Q: What does DFT-HSE06 give for monoclinic InGaS3 in #9 (remark: doubtful: the cell and its end members may not have kept one structure)?
A: The energy relative to the composition-weighted average of Ga2S3 and In2S3 in their Cc forms is 9.605 meV atom⁻¹.